Computed values

Ca1 Rh4 Sc1 (space group F-43m) was studied in r²SCAN, where its computed band gap equals 0.00 eV.